Calculated properties

At the PBE level, TiSi (space group Cmmm) ((100)-plane biaxial strain: +2%) shows a near-Fermi-level density of states (DOS, window half-width ≈ 0.2 eV) of 0.612 states/eV per atom and an average in-plane stress (tensile positive) of 3.538 GPa.
According to PBE, ZnSiPSb (space group R3m) has a volume per atom of 24 Å3/atom.
According to SevenNet-0 (machine-learned potential), ordered SrTe$_{0.75}$Se$_{0.25}$ (space group Pm$\bar{3}$m) has a volume per atom of 36 Å3/atom.
At the PET-MAD-S 1.6 (machine-learned potential) level, Sn4S3Se (space group Imm2) (remark: doubtful: it includes the strain energy of another functional's geometry) shows an enthalpy of formation of -0.5 eV atom⁻¹.